Simulation summary

When Zn6SeTe5 (space group Pmm2, #25) is calculated with DD-RSH-CAM, the calculated width of the largest electronic gap close to E_F is 2.338 eV and the calculated HOMO-LUMO energy gap ΔE_HL is 2.338 eV.
When neutral Y(Ga) (site 2 of 2) in YSc2GaN4 (space group R3m, #160) (cell size N_atoms = 48) is calculated with vdW-DF, the calculated width of the largest electronic gap close to E_F is 0.397 eV and the calculated HOMO-LUMO energy gap ΔE_HL is 0.397 eV.